First-principles data

fluorinated (1̄11)-oriented surface of monoclinic-phase HfO₂ with fluorine at 18.3 atoms per square nanometre, one impact of a neutral 25 eV Cl atom, normal incidence, aimed 0.1 Å from the highest Hf atom, on a line passing 0.54 Å from an F 1.8 Å above the top and 0.10 Å from an Hf at the top, slab at 0 K
functional: r2SCAN meta-GGA
remark: not checked against measurements; one trajectory, not a mean
lasting energy change (of the relaxed slab holding the Cl and whatever left it, at rest, over the untouched slab and the free projectile): 2.78 eV

clean (111) surface of rhodium, band of the up-and-down vibration of H bonded to three Rh (one mode per cell) at the reacting site before the step Et* + H* → C2H6 (earlier: C2H6 dissociates at a bond to H), cell covering 1.0 square nanometres
functional: rev-vdW-DF2
remark: such values missed their lab check in r2SCAN+rVV10
harmonic wavenumber: 1129 cm-1

the gas-phase abstraction RhH(PF3)4 + Cl → Rh(PF3)4 + HCl
functional: ωB97X-D3(BJ)
reaction entropy at 298 K and 1 bar: 40.7 J/(mol K)
zero-point contribution to the reaction enthalpy: -4.8 kJ/mol

aqueous cleavage of the Si-N bond of Si(SiH3)3-NHSiH3 (a cluster model of silicon-rich nitride) by water (helped by H3PO4), microsolvated by 3 additional H2O, c(etchant) = 1 mol/L, direct path without an adduct
functional: ωB97M-V/SMD//B3LYP-D4
remark: this method missed its lab check; ωB97M-V's Si-N barriers are far below those from measured etch rates
Gibbs energy barrier at 25 °C (largest rise from the reactants or any minimum reached first): 39.5 kJ/mol
log10 of the Eyring rate per bond in s⁻¹ (25 °C, 1 mol/L of etchant): 5.9
log10 of the second-order Eyring rate constant per bond in L mol⁻¹ s⁻¹ (25 °C, dilute limit): 5.9

rutile SnO₂ [P4₂/mnm, No. 136], S_O defect, net spin moment: 0 μB for charge +6, 1 μB for charge +5, metastable defect configuration for charge +5
functional: HSE06 hybrid DFT
remark: it has rearranged away from the named sites; one charge is never the lowest (negative U); the same atoms are lower as another defect; an unsure charge correction; such values missed their lab check
relaxation energy (charge +6, from the geometry of charge +5): 2.81 eV

amorphous In-Ga-Zn oxide (In:Ga:Zn = 10:1:1), O atom (bonded to 4 In; to 3 In without the defect; 3.98 Å from the defect) at an O vacancy with one H 3.6 Å away (charge -1; as H on metal; the missing O was bonded to 3 In and 1 Zn; the metals nearest to the vacant site are In at 1.7 Å, In at 2.0 Å, In at 2.3 Å, In at 3.5 Å and In at 3.9 Å)
functional: r2SCAN meta-GGA
remark: such values missed their lab check; a learned potential made the glass; it may ionize in a larger cell; metals trap two of the electrons, and in HSE06 such forms are almost never as stable as charge +1
quadrupole coupling C_Q of ¹⁷O: 2.31 MHz
field-gradient asymmetry η: 0.63

[In(CH₂N₅)₂(OH)(H₂O)₃] (solvent: water), distorted octahedral, singlet, ligand bound by 2 ring N; ligand, in any protonation state: 5-aminotetrazolate
functional: ωB97M-V/SMD//B3LYP-D4 with no outer waters
intrinsic atomic orbital charge on In: 1.52 e
mean intrinsic atomic orbital charge per 5-aminotetrazolate ligand: -0.62 e
intrinsic atomic orbital charge on the hydroxide ligand: -0.61 e
mean intrinsic atomic orbital charge per water ligand: 0.11 e
intrinsic atomic orbital charge on the most positive H: 0.433 e

monoclinic ZrO₂, (Y_Zr + Cl_O) complex, charge -1, spin 1/2, on the O site with 3 Zr at a mean 2.09 Å, about C1 symmetry, nucleus: Zr with 7 O at 2.00 to 2.34 Å, 3.29 Å from the atom with the most spin
functional: PBEsol on HSE06 geometries
net spin on the atom (in its Voronoi cell): 0.022 electrons

SiO₂/Si(001), O atom (bonded to 2 Si at 1.61 to 1.63 Å with an angle of 152°; 3.2 Å from the defect's centre; 0.4 Å into the amorphous SiO2 from the interface) at a regular Si-Si bond with added H (charge +1; 0.1 Å into the Si from the interface) in a stack
functional: PBEsol ΔSCF on HSE06 geometries
remark: atoms' shifts narrowly missed their lab check; one small model of the interface; the passivant doesn't stay bonded at the defect; the named bond stays whole, and another breaks
core-level O 1s binding-energy shift (relative to the same atom without the defect): 0.65 eV
initial-state part of the O 1s shift (relative to the same atom without the defect): 0.76 eV
final-state (screening) part of the O 1s shift (relative to the same atom without the defect): -0.11 eV

gas-phase protolysis Sb(N(CH₃)₂)3 + CH₃OH → Sb(N(CH₃)₂)2(CH₃O) + HN(CH₃)₂
functional: PW6B95-D3(BJ)//ωB97X-D3(BJ)
remark: the same calculation in ωB97M-V missed its lab check on activation energies
activation enthalpy at 298 K (from separated reactants, singlet path): 14.2 kJ/mol

gas-phase CH₄ activation by MoBr₄ through oxidative addition to yield MoH(CH₃)Br₄
functional: PBE0-D3(BJ)//ωB97X-D3(BJ)
remark: the same calculation in ωB97M-V missed its lab check on transition metals' reaction enthalpies
reaction enthalpy at 298 K: 202.1 kJ/mol

Co diffusion along the Σ13 (31-40)[0001] symmetric tilt grain boundary in hcp Ru
functional: r2SCAN meta-GGA
remark: this method missed its lab check
migration barrier of the pair of substitutional Co and a vacancy on Ru sites (along [0001]): 1.54 eV
migration barrier of the pair of substitutional Co and a vacancy on Ru sites (along [5-720]): 1.92 eV
migration barrier of the Co interstitial or interstitialcy (along [0001]): 1.68 eV
migration barrier of the Co interstitial or interstitialcy (along [5-720]): 1.89 eV

reaction AlH3(N(CH3)3)* → AlH2(N(CH3)3)* + H* on Al-terminated Al3Ti(110) precovered with 17.1 Al per nm², 1.4 nm² of surface per periodic cell
functional: harmonic transition-state theory on rev-vdW-DF2
remark: this method missed its lab check on clean surfaces' barriers; the saddle has no imaginary mode on a rigid slab; may be too fast, as any rise to the separated fragments isn't counted
log10 of the forward rate constant in s⁻¹ (200 °C): 10.8
log10 of the forward rate constant in s⁻¹ (300 °C): 11.3
log10 of the forward rate constant in s⁻¹ (400 °C): 11.6
log10 of the reaction probability per collision from the gas (300 °C): 0.0

indium gallium oxide (amorphous, 1 In per 5 Ga), O atom (of a hydroxyl; neighbours Ga at 1.98 Å (which has 5 O), In at 2.11 Å (4 O); H at 0.984 Å; 0.98 Å from the defect) at interstitial H (charge -1; as a hydroxyl; nearest metals Ga at 2.4 Å, In at 2.6 Å, Ga at 2.6 Å, Ga at 2.9 Å and In at 3.2 Å)
functional: r2SCAN meta-GGA
remark: not checked against measurements; a learned potential made the glass; metals trap two of the electrons, and in HSE06 such forms are almost never as stable as charge +1; includes a lasting rearrangement of the glass; without the cell's charged background, about 0.2 eV higher per unit of positive charge; with the core hole its sign may differ
initial-state O 1s binding-energy shift (relative to its element's mean in the defect-free film): -0.13 eV
initial-state O 1s binding-energy shift (relative to the same atom without the defect): -0.27 eV

vapor-phase conversion of SiF₄ and GeH₄ into SiHF₃ and GeH₃F by exchange of ligands
functional: transition-state theory with Eckart tunneling on ωB97M-V//ωB97X-D3(BJ)
remark: not checked against measurements
log10 of the reaction probability per collision (100 °C, high-pressure limit): -29.7
log10 of the reaction probability per collision (200 °C, high-pressure limit): -24.1
log10 of the reaction probability per collision (300 °C, high-pressure limit): -20.3
log10 of the reaction probability per collision (400 °C, high-pressure limit): -17.7

gas-phase protolysis MoH2Cp2 + H2O2 → MoH(OOH)Cp2 + H2
functional: ωB97M-V//ωB97X-D3(BJ)
Eckart tunneling factor at the highest transition state (100 °C): 1.8
Eckart tunneling factor at the highest transition state (200 °C): 1.4
Eckart tunneling factor at the highest transition state (300 °C): 1.3
Eckart tunneling factor at the highest transition state (400 °C): 1.2

alpha-cristobalite SiO₂ (101) surface carrying 4.9 × 10¹⁴ single silanols/cm², band of the O-H stretch of hydrogen-bonded OH bonded to Hf (mixed with the O-H stretch of weakly hydrogen-bonded OH bonded to Si; one mode per cell) at the reacting site after the step O-HfBr3* + H2O → O-HfBr2(OH)* + HBr (earlier: HfBr4 binds at O-H and loses Br as HBr), cell covering 1.6 square nanometres
functional: DFT (PBEsol)
remark: not checked against measurements; the product may have lower forms
infrared intensity (per cell, field normal to the surface): 120 km/mol

V_O near the a-SiO₂/β-Ga₂O₃(2̄01) interface, 5.1 Å into the amorphous SiO2 from interface 1, total charge 0, reaction: Si-Si + a free H atom → Si• + H-Si, or a bridge of H
functional: r2SCAN + harmonic transition-state theory
remark: one path at one site in one model; only H's modes are counted; no tunnelling; not checked against measurements
kinetic isotope effect on the reverse rate, hydrogen over deuterium (at 125 °C): 4.3
kinetic isotope effect on the reverse rate, hydrogen over deuterium (at 400 °C): 2.3

Ge(110), with one H on each top Ge atom, after adsorbing 4.4 HCl per nm², 1.36 nm² cell
functional: r2SCAN+rVV10
remark: a rebuilt layer, which a real surface needn't reach
mean Bader charge (added H bonded to 1 Ge): -0.29 e
mean H-Ge bond length (added H bonded to 1 Ge): 1.531 Å

Al(CH₃)Cl₂(a) → AlCl₂(a) + CH₃(a) on the cobalt (0001) surface
functional: rev-vdW-DF2
remark: this method missed its lab check; a bond is so stretched that an adsorbate may be little more than its pieces; the barrier may be far too high, as the path may not begin at the reactant's lowest pose; no saddle, as the path falls straight to the products
energy of the proposed path's top above the adsorbed reactant: 0.34 eV

gallium zinc oxide (amorphous, 2 Ga per 1 Zn), O atom (bonded to 2 Ga and 2 Zn; 2.72 Å from the defect) at an O vacancy holding two H (charge +2; as one H on metal and a hydroxyl; the missing O was bonded to 2 Ga and 1 Zn; nearest metals Ga at 1.7 Å, Zn at 2.0 Å, Ga at 2.5 Å, Zn at 2.9 Å and Ga at 3.1 Å)
functional: r2SCAN meta-GGA
remark: such values missed their lab check; a learned potential made the glass; includes a lasting rearrangement of the glass
quadrupole coupling C_Q of ¹⁷O: -4.14 MHz
field-gradient asymmetry η: 0.32

CoF₂(110), top Co atom (originally bonded to 5 F) carrying 2 hfac (the surface has 2 F fewer), simulation cell with a 1.25 nm² cross-section parallel to the surface
functional: r2SCAN+rVV10
Bader charge of the Co atom: 1.51 e
total Bader charge of the ligands: -1.48 e
outward displacement of the Co atom: 0.21 Å
length of the Co atom's shortest bond to the surface: 2.00 Å
number of the Co atom's remaining bonds to the surface: 4

ligand exchange Co(acac)2 + SiH₂Cl₂ → Co(acac)Cl + SiH₂ClOC(CH₃)(CHC(CH₃)(O)) in the gas phase, acac: acetylacetonate
functional: r2SCAN-D4//ωB97X-D3(BJ)
remark: not checked against measurements; the saddle lies below the separated products
activation enthalpy at 298 K (from separated reactants, quartet path): 25.7 kJ/mol

the gas-phase dissociation TeMePh → TeMe + Ph
functional: r2SCAN-D4//ωB97X-D3(BJ)
remark: not checked against measurements
bond dissociation energy at 0 K: 2.49 eV

amorphous phase of In-Ga-Zn-O with 1:1:4 cation stoichiometry, O atom (bonded to 2 In and 2 Zn; 3.23 Å from the defect) at an O vacancy (charge 0; the missing O was bonded to 2 In and 2 Zn; nearest metals In at 1.5 Å, Zn at 1.8 Å, Zn at 2.2 Å, Ga at 3.0 Å and In at 3.1 Å)
functional: HSE06 on r2SCAN geometries
remark: such values missed their lab check; a learned potential made the glass
quadrupole coupling C_Q of ¹⁷O: -2.20 MHz

vapor-phase conversion of GeH₃CH₃ and Al(CH₃)₃ into GeH₂(CH₃)₂ and AlH(CH₃)₂ by exchange of ligands
functional: ωB97M-V//ωB97X-D3(BJ)
remark: not checked against measurements
reaction enthalpy at 298 K: 14.6 kJ/mol
Gibbs energy of reaction at 100 °C and 1 bar: 11.9 kJ/mol
Gibbs energy of reaction at 200 °C and 1 bar: 10.8 kJ/mol
Gibbs energy of reaction at 300 °C and 1 bar: 9.7 kJ/mol
Gibbs energy of reaction at 400 °C and 1 bar: 8.6 kJ/mol

Cl-covered Ge(001)-2×1, reaction Ge2H6(g) + Cl* → GeH3* + GeH3Cl(g) (exchange with a surface group; the two bonds swap partners) at a surface Sn atom next to Ge, 2.56 nm² cell
functional: r2SCAN+rVV10
remark: not checked against measurements
adsorption energy before reaction (negative if bound): -0.33 eV

4H-SiC [P6₃mc, No. 186], (Sc_Si + B_Si) complex, 4H polytype, charge -1, spin 1/2, on the hexagonal site of Si and the quasi-cubic site of Si, about Cs symmetry, nucleus: B with 4 C at 1.69 to 1.82 Å, part of the defect, 1.69 Å from the atom with the most spin
functional: DD-PBE0 on HSE06 geometries
isotropic ¹¹B hyperfine coupling a: -20.1 MHz
axial ¹¹B hyperfine coupling b (A∥ = a + 2b): 1.49 MHz
quadrupole coupling eQVzz/h of ¹¹B: -0.43 MHz
net spin on the atom (in its Voronoi cell): -0.004 electrons

MoP [P6̄m2, No. 187], unsupported 3.02-nm-thick nanosheet with (0001) faces, made, ordered array of 5.5 nitrogen adatoms per nm² on the upper face of 19 atomic layers ending in molybdenum on both sides
functional: PBEsol on rescaled r2SCAN geometries
remark: not checked against measurements
adsorption energy per N atom (against ½ N2, negative if bound, without zero-point energy): -2.08 eV

interstitial Tl in amorphous Al₂O₃, net charge +1, mean of per-cell minimum-energy sites
functional: r2SCAN meta-GGA
remark: this method missed its lab check; a learned potential made the glass
distance from Tl to its nearest atom: 2.49 Å

an extra Ge atom in hydrogenated amorphous carbon (a-C:H) with 36% H, charge 0, mean over cells' lowest sites
functional: HSE06 on r2SCAN geometries
remark: not checked against measurements; the glass is a bond-switching model; the glass settled further in some cells
solution energy (against a free Ge atom): -1.64 eV

a parallel bilayer of MoSi2N4 in AbBcBbA BcCaCcB stacking, at +2% biaxial strain, sites lettered from the bottom, anions in capitals
functional: rev-vdW-DF2 with spin-orbit coupling
remark: not checked against measurements
mean electrostatic potential at the upper layer's atoms minus the lower's: 165.9 mV